Calculated properties

Calculations on KTmO2 (space group R-3m) (wavelength: 213, thickness: 1200, diameter: 40, bias: 3, gap: HSE06, bands: semilocal, hole mobility: 2.5) with a device simulation on DFT inputs (remark: with an input set by hand) yield a μh (photodiode) of 2.5 cm²/Vs.